Q: What does r2SCAN+rVV10 give for EuZrI<sub>6</sub> in C2/c, #15?
A: The mean Bader atomic volume of europium is 21.2 Å^3, the mean Bader atomic volume of zirconium is 14.5 Å^3 and the mean Bader atomic volume of iodine is 49.6 Å^3.